Simulation summary

Formula; Space group; Method; Result
Cs₄CuAlTe₄; No. 23; HSE06, on r²SCAN's cells; HSE06 gap pressure coefficient ∂E_g/∂p 217.1 meV per GPa
Na₃LaO₃; No. 221; HSE06, on r²SCAN's cells; "HSE06 gap pressure coefficient ∂E_g/∂p -16.1 meV per GPa; HSE06 band gap volume deformation potential 1.27 eV"
TlPt₂Se₃; No. 164; HSE06, on r²SCAN's cells; HSE06 gap pressure coefficient ∂E_g/∂p -377.7 meV per GPa
Mg2NCl; R-3m; HSE06, on r²SCAN's cells; "HSE06 gap pressure coefficient ∂E_g/∂p 78.0 meV per GPa; HSE06 band gap volume deformation potential -6.80 eV"